Simulation summary

With LDA on r²SCAN+rVV10 geometries, we obtain for a freestanding (-111)-oriented monoclinic ZrO2 (P21/c) thin film with a thickness of 6 cation layers (bare, doped with 1 Ba for Zr and 1 O vacancy per 44 Å² cell, dopants in the middle layers) (remark: not checked against measurements) an E_sol(Ba) per Ba, rocksalt BaO absorbed, monoclinic ZrO2 expelled of 1.572 eV per Ba and a magnitude of the dopant-induced change in the vacuum potential step across the slab of 0.22 eV.

With PBEsol on r²SCAN+rVV10 geometries, we obtain for an isolated MgO(100) slab of 7 cation planes built from the B1 (Fm-3m) phase (3×3 cell, bare, doped with 1 Ba for Mg per 79 Å² cell, dopants in the second cation layer) (remark: not checked against measurements) a solution energy (taking up rock-salt BaO and giving off rock-salt MgO) of 4.596 eV per Ba and a change in vacuum-level offset upon doping (face nearer the dopants minus far face) of -0.16 eV.

Calculations on a free-standing (101) film of 6 cation layers cut from tetragonal (P42/nmc) Hf0.5Zr0.5O2 (indexed on a 3.6 × 3.6 × 5.2 Å cell, Hf and Zr in alternate planes, bare, doped with 1 Ba for Hf and 1 O vacancy per 45 Å² cell, dopants in the outermost cation layer) with one-shot HSE06 on r²SCAN+rVV10 orbitals and geometries (remark: not checked against measurements; the doped film is only metastable) yield an E_sol(Ba) per Ba, rocksalt BaO absorbed, monoclinic HfO2 expelled of -2.051 eV per Ba.